Simulation summary

According to r²SCAN-D4/SMD//B3LYP-D4, the hydrolysis of the Ge-Ge bond in Ge(GeH3)F2-GeH3 (a cluster model of germanium) in aqueous solution (3 further explicit waters, in pure water, direct path with no adduct) (remark: this method missed its lab check; the change with temperature is unreliable; ωB97M-V's barriers for Ge and SiGe are far above those from measured etch rates) has a decadic logarithm of the Eyring–Polanyi rate per bond in s⁻¹ at 80 °C in neat water of -8.2 and a decadic logarithm of the Eyring–Polanyi rate per bond in s⁻¹ at 160 °C in neat water of -5.9.